| compound | symmetry | method | wavelength (dip in reflectance) [nm] | reflectance (dip in reflectance) [%] |
|---|---|---|---|---|
| ZrNiAl | Pnma | r²SCAN | 480 | 45 |
| ZnAlF6 | R-3, rhombohedral | r²SCAN | 460 | 0.0 |
| Sr4Cu3Ga | Pmm2, orthorhombic | r²SCAN | 420 | 37 |
| Au2CuAl | P4/mmm, tetragonal | r²SCAN | 480 | 53 |